According to DFT-PBEsol, Mg₄VSbAs₆ (space group No. 8) (cell parameters taken from Mg₄VPAs₆) has a theoretical Eg of 0.0 eV.
At the AM05 level, Cs₃Ag₂Cl₂Br₃ (space group No. 139) shows a theoretical Eg of 2.1 eV.
According to vdW-DF3-opt1, Y₂AgP₂O (space group No. 12) has a theoretical Eg of 0.0 eV.
At the vdW-DF-cx level, Cu₂NiSiO₄ (space group No. 10) shows a theoretical Eg of 0.6 eV.
At the DFT-HSE06 level, GaAl₄N₂As₃ (space group No. 160) shows a theoretical Eg of 0.0 eV.
According to HSEsol, MoRu₂Ni (space group No. 187) (at 1.5 GPa) has a theoretical Eg of 0.0 eV.
According to SCAN0, In₄NP₂As (space group No. 115) has a theoretical Eg of 1.2 eV.
At the DFT-HSE06 level, V₂IrC (space group No. 166) shows a theoretical Eg of 0.0 eV.